DFT results

Q: What does r2SCAN+rVV10//rev-vdW-DF2 give for the reaction Rh(EtCp)(cod)* + O* → Rh(cyclo[CH2CH2CHCHCH2CHCHCH])(EtCp)* + OH* on Rh(100) (cod: 1,5-cyclooctadiene) (remark: the same calculation in rev-vdW-DF2 missed its lab check; an adsorbed state has a lower form, perhaps behind a barrier; a lower path, on which other bonds change too, may exist)?
A: The transition-state energy relative to the separately adsorbed reactants is 1.58 eV.

Q: What does RPBE//rev-vdW-DF2 give for the elementary step MoO2Cl2(ads) + SiI3(ads) → MoO2Cl(ads) + SiClI3(ads) on Si-terminated hexagonal MoSi2(10-11) (remark: the surface itself rearranges; an adsorbate has partly split; a lower path, on which other bonds change too, may exist)?
A: The transition-state energy relative to the separately adsorbed reactants is 1.61 eV.

Task: estimate the optB88-vdW//rev-vdW-DF2 result for the reaction ZrCp2Cl2* + SiH3* → ZrCp2Cl* + SiH3Cl* on Si-terminated ZrSi2(021) (axes c < a < b) (remark: the same calculation in rev-vdW-DF2 missed its lab check; the barrier may be far too high, as the path may not begin at the reactant's lowest pose).
Answer: transition-state energy relative to the separately adsorbed reactants 1.62 eV

Q: What does optB88-vdW//rev-vdW-DF2 give for the step from cyclo[CCH2CH2CHCHCH2CH2CH]* and O* (initial state) to cyclo[CCCH2CH2CHCHCH2CH2]* and OH* (final state) on the Ir(100) facet (remark: the same calculation in rev-vdW-DF2 missed its lab check)?
A: The transition-state energy relative to the separately adsorbed reactants is 0.26 eV.

Q: What does r2SCAN+rVV10//rev-vdW-DF2 give for the reaction Ru(Me-amd)2(CO)2* + O* → Ru(Me-amd)(CO)2* + CH3NC(CH3)(O)NCH3* on Ru(0001) (Me-amd: N,N'-dimethylacetamidinate) (remark: the same calculation in rev-vdW-DF2 missed its lab check; the saddle is only one stage's, and another may be higher; the barrier may be far too high, as the path may not begin at the reactant's lowest pose; DFT didn't follow the whole path)?
A: The transition-state energy relative to the separately adsorbed reactants is 2.54 eV.

Q: What does RPBE//rev-vdW-DF2 give for the reaction Al(CH3)3Cl* + WO2Cl* → Al(CH3)2Cl* + WO2(CH3)Cl* on W(110) (remark: a bond is so stretched that an adsorbate may be little more than its pieces; only an estimate, as no saddle converged)?
A: The transition-state energy relative to the separately adsorbed reactants is 1.41 eV.

Q: What does rev-vdW-DF2 give for the reaction Ti(N(CH3)2)2Cl2* + Si* → Ti(N(CH3)2)2Cl* + SiCl* on Si/Ti-terminated Ti5Si3(0001) (remark: this method missed its lab check; the program warned about an electronic state; the barrier may be far too high, as the path may not begin at the reactant's lowest pose; only an estimate, as no saddle converged)?
A: The transition-state energy relative to the separately adsorbed reactants is 0.92 eV.

Q: What does optB88-vdW//rev-vdW-DF2 give for the reaction MoO2(acac)2* + H* → MoO2(acac)* + Hacac* on Mo(321) (Hacac: acetylacetone (enol), acac: acetylacetonate) (remark: the same calculation in rev-vdW-DF2 missed its lab check; a lower path, on which other bonds change too, may exist; the barrier may be far too high, as the path may not begin at the reactant's lowest pose; only an estimate, as no saddle converged)?
A: The transition-state energy relative to the separately adsorbed reactants is 1.91 eV.